We ran rev-vdW-DF2 on the CH3OH* fragmentation step giving CH3* + OH* on a HfN(100) slab with an Hf/N mixed termination and found that its length of the breaking C-O bond in the transition state is 1.93 angstrom, its imaginary frequency of the transition state (magnitude, rigid slab) is 523 1/cm, its transition-state net Bader charge of the adsorbate is -0.46 e and its zero-point energy correction to the forward activation energy is -0.16 eV.
When the step CH3OH* → CH3* + OH* on the (110) surface of molybdenum precovered with 1.7 PhEt per nm² (1.75 nm² cell, PhEt: ethylbenzene) is calculated with rev-vdW-DF2 (remark: the search may have missed a lower arrangement of the layer), the length of the breaking C-O bond in the transition state is 2.10 angstrom, the imaginary frequency of the transition state (magnitude, rigid slab) is 413 1/cm, the transition-state net Bader charge of the adsorbate is -0.48 e and the zero-point energy correction to the forward activation energy is -0.16 eV.